Computed values

| crystal | method | result |
|---|---|---|
| Ti(N(CH3)2)Cl2 adsorbed on Si/Ti-terminated C54-TiSi2(131) (axes a < b < c) | rev-vdW-DF2 | d(C–N) in the adsorbate 1.47 Å; length of the longest Ti-Cl bond within the adsorbed species 2.41 Å |
| SiCl3N(CH3)2 on the Si-terminated (110) surface of Mo5Si3 | rev-vdW-DF2 | d(C–N) in the adsorbate 1.47 Å; d(N–Si) in the adsorbate 1.71 Å; length of the longest Si-Cl bond within the adsorbed species 2.06 Å |
| Al(N(CH3)2)(EtCp) adsorbed on Al/Ni-terminated NiAl(110) | rev-vdW-DF2 | d(C–N) in the adsorbate 1.48 Å |